First-principles data

orthorhombic SrRuO3, (001) facet, 8.3 Å film by MACE-MPA-0 (machine-learned potential) -> surface energy 1.15 J/m²
TiAl4 (space group C2/m, monoclinic), (100) facet, 7.2 Å film by r2SCAN+rVV10 (remark: doubtful: it includes the strain energy of another functional's geometry) -> surface energy 1.70 J/m²
Cd2Sn3O8 (space group C2/m), (110) surface, 10.9 Å film by DFT-PBEsol (remark: doubtful: it includes the strain energy of another functional's geometry) -> surface energy 1.06 J/m²
gamma-CuTi-type ZrAg, (100) facet, 6.9 Å film by MEAM (force field) -> surface energy 1.97 J/m²